Simulation summary

reaction Ru(acac)2(CO)2(g) + 18 N2O(g) → Ru(s) + 12 CO2(g) + 7 H2(g) + 18 N2(g), acac: acetylacetonate; ωB97M-V with measured sublimation enthalpies (remark: this method missed its lab check); ΔH_rxn(298 K) -53.44 eV
the reaction MoO2Br2(g) + 3/8 (CH3)2NNH2(g) → Mo(s) + 3/4 CO2(g) + 3/8 N2(g) + 2 HBr(g) + 1/2 H2O(g); ωB97M-V with measured sublimation enthalpies (remark: this method missed its lab check); ΔH_rxn(298 K) -0.60 eV